First-principles data

Bi2VAsO8 (space group C2), neutral vanadium-on-bismuth antisite defect (site 2 of 2), 24-atom cell, μi = μi(pure element) by DFT (PBE) -> formation energy -0.29 eV
KAuF4 (space group I4/mcm), F_i⁰ defect, 24-atom cell, μi = μi(pure element) by DFT (PBE) -> formation energy 0.36 eV